## the reaction cyclo[C(O)CCH2CHCHCHCHCH]* + O* → cyclo[C(O)CCH2CHCHCCHCH]* + OH* on Rh(100)
rev-vdW-DF2 results
remark: this method missed its lab check; a lower path, on which other bonds change too, may exist
activation energy relative to the separately adsorbed reactants: 1.34 eV